Computed values

Calculations on a freestanding sheet of HfPtS6Zr with vdW-DF2 yield an electron affinity χ of 5.09 eV. With r²SCAN, we obtain for the (100) face of GeO4Sn in I-4m2 (t_film = 3.9 Å) an electron affinity χ of 5.13 eV.